DFT results

A (001)-oriented surface of PdZrGe (Pnma, #62) (15.4 Å film) was studied in HSE06 hybrid DFT (remark: doubtful: it includes the strain energy of another functional's geometry), where its E_surf equals 2.31 J m-2.

A (110)-oriented surface of RuCrNbTa (P4mm, #99) (8.7 Å film) was studied in GGA-PBEsol, where its work function equals 4.64 eV.

A neutral vacancy on the Br sublattice (V(Br)) (site 4 of 7) in Bi2CsBr7 (P-1, #2) (40-atom cell) was studied in r2SCAN+rVV10, where its net magnetic moment of the simulation cell (spin only) equals 1 μB and its highest spin moment of any atom equals 0.298 μB.

Within r2SCAN meta-GGA, a neutral vacancy on the Li sublattice (V(Li)) in BaLi2As2 (I4/mmm, #139) (45-atom cell) is found to have a theoretical width of the largest electronic gap close to EF of 0.419 eV and a theoretical electronic gap between occupied and empty levels of 0.000 eV.

Substitutional Ga on the Hg site (Ga(Hg)) (site 1 of 2) in ZrHg3Se2Cl6 (P21/c, #14) (16.7% Ga) was studied in r2SCAN+D3(BJ) (remark: doubtful: a label or description may not fit the structure that was computed), where its average distance from the dopant site to its 2 nearest neighbors equals 2.589 Å.

Within vdW-DF-C09, the (001) surface of FePd3Cu (Cmcm) (7.7 Å film) is found to have a work function of 4.83 eV.

Within GGA-PBEsol, a neutral S interstitial in BiSF (P63mc) (24-atom cell, from the pure elements) (remark: doubtful: the cells may differ in a second way, such as a distortion that only some of them made, so their differences needn't come from the stated change) is found to have a ΔEf of 0.90 eV.

Neutral H in an interstitial position (H(i)) in Al2ZnPtY (I4mm, #107) (25-atom cell, from the pure elements) was studied in HSE06 hybrid DFT (remark: doubtful: it includes the strain energy of another functional's geometry), where its ΔEf equals 0.25 eV.